Simulation summary

With PBEsol, we obtain for triclinic Ag2Mo2O7 a shear modulus (Hill average) of 16.29 GPa, a Young's modulus (Hill average) of 44.71 GPa, a Poisson's ratio (Hill average) of 0.372, a longitudinal speed of sound in a polycrystal of 3.697 km/s and a transverse speed of sound in a polycrystal of 1.667 km/s.